Simulation summary

Compound, Case, Functional, Remark, Formation energy (charge +1) [eV], Formation energy (charge -1) [eV]
Cl occupying the oxygen site in amorphous 1:1:2 In-Ga-Zn oxide, "at an O site originally bonded to Zn at 1.97 Å, In at 2.12 Å, In at 2.17 Å, In at 2.30 Å, Fermi level at the conduction band minimum, against ½Cl2 and ½O2", r2SCAN, a learned potential made the glass; not checked against measurements; one site in one model; includes a lasting rearrangement of the glass, 1.72, 2.29